r2SCAN predicts that AgPd2Ti2 in P4/mbm, No. 127 has a N(E) within ~0.2 eV of E_F of 0.809 states/eV per atom.